First-principles data

aqueous conversion of [Sn(C2H4NO2)2(OH)2] (distorted octahedral, singlet, ligand bound by 2 amine N and 2 carboxyl O) to [Sn(C2H4NO2)(C2H5NO2)(OH)3] (octahedral, singlet, ligand bound by 1 amine N and 2 carboxyl O, protonated at amine N), balanced by liquid water; ligand, in any protonation state: glycinate by PBE0-D3(BJ)/SMD//B3LYP-D4 with no outer waters (remark: not checked against measurements) -> standard Gibbs energy change (ΔG°, 25 °C) 26.9 kJ/mol
TaN [P-62m], F migration by the interstitial mechanism, on the way F takes a site of N and pushes that atom out, in the fastest direction, nearly isotropic by PBEsol + harmonic transition-state theory on rescaled r2SCAN geometries and vibrations (remark: not checked against measurements; a lower path may have been missed) -> log₁₀[D(100 °C)/(m² s⁻¹)] -65.1, log₁₀[D(400 °C)/(m² s⁻¹)] -38.6, log₁₀[D(800 °C)/(m² s⁻¹)] -26.3, effective activation energy of diffusivity, −kB d(ln D)/d(1/T), at 400 °C 4.41 eV, log10 of the diffusion pre-exponential factor D0 (m²/s) at 400 °C -5.6
theta-alumina, H in an interstitial position complexed with a N atom occupying an O lattice site, charge +1, spin 1/2, on the O site with 3 Al at a mean 1.79 Å, about C1 symmetry, nucleus: O with 3 Al at 1.75 to 1.87 Å, 2.9 Å from the atom with the most spin by HSE (remark: this charge is never the stable one) -> local p-channel spin population (PAW-sphere projection) 0.016 electrons
low-cristobalite SiO2(101) carrying 4.9 single (Q³) SiOH groups per 100 Å², reaction O-H* + Ti(C5Me5)(OMe)3 → O-Ti(C5Me5)(OMe)2* + MeOH (first ligand exchange), computational cell spanning 1.63 nm^2 by HSE06-D3(BJ)//r2SCAN+rVV10 -> computed E_LUMO − E_HOMO of the thin slab before the step (surface states counted) 7.75 eV, position of the slab's highest filled level on the vacuum scale prior to the reaction step -9.20 eV, vacuum-referenced LUMO level of the slab prior to the reaction -1.44 eV, computed transition-state bandgap of the thin slab with surface states included 4.20 eV, computed thin-slab band gap with surface states for the product surface after any gaseous product has desorbed 4.63 eV, ε_HOMO of the product slab relative to the vacuum level after removal of any volatile product -5.92 eV
P42/nmc tetragonal ZrO2:(V,N), V on 6.25% of cation sites, N on 3.12% of anion sites, stress-free, Zr30V2O62N2 SQS supercell, one configuration by r²SCAN (remark: not checked against measurements) -> short lattice constant of the pseudocubic cell 5.084 Å, intermediate pseudocubic lattice parameter 5.088 Å, longest edge of the pseudocubic cell 5.240 Å
Al(CH3)2Cl adsorbed on the I-precovered Al-terminated θ-CuAl2(001) surface (6.8 I atoms/nm²), periodic surface cell of 1.46 square nanometres by rev-vdW-DF2 (remark: this method missed its lab check on clean surfaces; it binds differently on the clean surface) -> change in adsorption energy relative to the clean surface (positive = weaker binding) 0.75 eV
In-Ga-Zn oxide (amorphous, 1:1:4 metal atomic ratio), Zn atom (bonded to 4 O at 1.86 to 2.07 Å), sample 6, generated by quenching, no defect introduced by r2SCAN with semicore states (remark: such values missed their lab check; a learned potential made the glass) -> electric quadrupole interaction constant C_Q(⁶⁷Zn) 24.1 MHz
monoclinic hafnium oxide [P21/c], W atom occupying a Hf lattice site complexed with an Al atom occupying a Hf lattice site, charge 0, spin 1/2, about C1 symmetry, nucleus: Hf with 7 O at 2.02 to 2.24 Å, 3.38 Å from the atom with the most spin by HSE (remark: hardly checked against measurements for such a metal; the isotropic part lacks core polarization) -> hafnium-177 hyperfine interaction tensor eigenvalue closest to zero 28.4 MHz, ¹⁷⁷Hf principal hyperfine coupling constant (middle by magnitude) 29.3 MHz, hafnium-177 hyperfine interaction tensor eigenvalue farthest from zero 32.0 MHz
HfB2 [P6/mmm], W migration by the vacancy mechanism, on Hf's site, paired with a vacancy of Hf by RPBE on r2SCAN geometries (remark: not checked against measurements; may not be converged with the cell's size) -> Eb(solute–vacancy), with Eb > 0 for attraction 0.63 eV
[VO(C6H4O2)(OH)2]⁻ in aqueous solution, square pyramidal, singlet, ligand bound by 2 phenolic O; ligand, in any protonation state: catecholate by ωB97M-V/SMD//B3LYP-D4 with 12 explicit outer waters -> combined IAO charge of all outer-sphere H2O molecules -0.21 e
4H-silicon carbide, Re atom occupying a Si lattice site, 4H polytype, charge 0, spin 1/2, on the hexagonal site of Si, about Cs symmetry, nucleus: Si with 4 C at 1.88 to 1.89 Å, 3.14 Å from the atom with the most spin, mean of 2 alike by PBEsol on HSE06 geometries (remark: a mean over unlike nuclei or directions; the isotropic part lacks core polarization) -> Si-29 contact hyperfine constant -12.4 MHz, silicon-29 dipolar hyperfine coupling constant (A∥ − A_iso)/2 -1.35 MHz
atomic chlorine (one atom) on freestanding 1L 1H-WSe2 with one vacancy in the top Se sublayer, relaxed site after arrival from above by rev-vdW-DF2 on r2SCAN+rVV10 geometries -> total spin magnetic moment 1 Bohr magnetons